{"compound": "GaN (wurtzite), Sc content 41.7% of cation sites", "system": "(0001) film, equibiaxial strain 0%, one SQS realization, cell contents Ga28Sc20N48", "method": "r2SCAN", "remark": "not checked against measurements", "electromechanical coupling kt² [%]": 12.1}
{"compound": "wz-GaN with Si and compensating vacancies on 6.25% and 2.08% of the cation lattice sites, respectively", "system": "no applied stress, one SQS realization with cell contents Ga44Si3N48", "method": "r2SCAN", "remark": "not checked against measurements", "electromechanical coupling kt² [%]": 1.5}